1. Tl<sub>2</sub>SnF<sub>6</sub> [#225]: r²SCAN effective mass of electrons 0.64 m₀
2. Co<sub>5</sub>Cu<sub>2</sub>Ag<sub>7</sub> [#123]: DFT-LDA (remark: doubtful: it includes the strain energy of another functional's geometry) E<sub>form</sub> 0.4 eV per atom
3. manganese mononitride [#139], +1% biaxial strain in the (001) plane: HSE total magnetic moment per atom 0.0 Bohr magnetons per atom
4. Ba<sub>4</sub>AgAu<sub>2</sub>Bi [#166]: r²SCAN+SOC near-Fermi-level density of states (DOS, window half-width ≈ 0.4 eV) 0.549 states/eV per atom